DFT results

Task: estimate the r²SCAN+rVV10 result for IrPdIn2 (#123).
Answer: energy above competing phases 19 meV/atom and states at Fermi level 0.21 per eV per atom

Task: estimate the r²SCAN result for Zn2BiSb3 (P21/c) (remark: with spin-orbit coupling).
Answer: energy above competing phases 48 meV/atom

Q: What does r²SCAN+rVV10 give for CuGaGe2P4 (#111)?
A: The energy above competing phases is 18 meV/atom.

Task: estimate the r²SCAN result for LiMg4Cd4 (#164).
Answer: energy above competing phases 24 meV/atom and states at Fermi level 0.28 per eV per atom

Task: estimate the r²SCAN+D4 result for AgAuSe (#70) (remark: with spin-orbit coupling).
Answer: energy above competing phases 63 meV/atom

Q: What does r²SCAN+rVV10 give for CsAg3Hg2SnAs4Te2Se10 (C2)?
A: The energy above competing phases is 24 meV/atom.

Task: estimate the r²SCAN+rVV10 result for Si3B4O12 (#1).
Answer: energy above competing phases 47 meV/atom

Q: What does r²SCAN+rVV10 give for (NH4)2K10NaZn6RhF28 (#1)?
A: The energy above competing phases is 36 meV/atom.

Task: estimate the r²SCAN+rVV10 result for RuAsSe (P-1).
Answer: energy above competing phases 29 meV/atom

Q: What does rev-vdW-DF2 give for Ge3As2Te6 (#8)?
A: The energy above competing phases is 4 meV/atom.

Q: What does r²SCAN give for ordered Ta0.5Nb0.5C (#194)?
A: The energy above competing phases is -12 meV/atom and the states at Fermi level is 0.17 per eV per atom.

Q: What does r²SCAN+rVV10 give for ordered Ga0.875Al0.125Sb0.5As0.5 (#6)?
A: The energy above competing phases is 28 meV/atom.

Q: What does r²SCAN+rVV10 give for C2H4B7N7 (Pm)?
A: The energy above competing phases is 10 meV/atom.

Q: What does r²SCAN give for Zr2NbC3 (#194)?
A: The energy above competing phases is 45 meV/atom.

Task: estimate the r²SCAN result for Sr3C6F5 (#187).
Answer: energy above competing phases 41 meV/atom and states at Fermi level 0.12 per eV per atom

Q: What does r²SCAN+U give for LiAg3Ni2O6 (#12)?
A: The energy above competing phases is 9 meV/atom.